Calculated properties

At the r²SCAN level, ordered Ba<sub>0.5</sub>Sr<sub>0.5</sub>ZrO<sub>3</sub> (Imm2) (using the BaSrPb<sub>2</sub>O<sub>6</sub> cell parameters) shows a min. optical phonon freq. at Γ (imag. as negative) of -34.65 cm^-1.
According to r²SCAN, Ta5Re (P4/mmm) has a ρ<sub>calc</sub> of 17.38 g/cm^3, a mean nearest-neighbour distance of 2.802 Å, a cell length a of 3.235 Å, a unit-cell edge length c of 9.961 Å and a mean distance between the rhenium site and the 8 closest atoms of 2.770 Å.
At the PET-OMat-S+D3(BJ) (machine-learned potential) level, AuC<sub>2</sub>Rb (P4/mmm) shows a cell volume per atom of 26 Å³ per atom.
According to HSE06, Al<sub>6</sub>CuZn<sub>2</sub> (P-62m) has a calculated electronic band gap of 0.0 eV.